DFT results

Crystal, Space group, Method, Remark, Excess enthalpy over a mechanical mixture of I-4m2 ScPtNiZn and I-4m2 ScPtNiIn [meV per atom]
Sc2Pt2Ni2ZnIn, P-4m2, HISS, doubtful: the cell and its end members may not have kept one structure, 28.92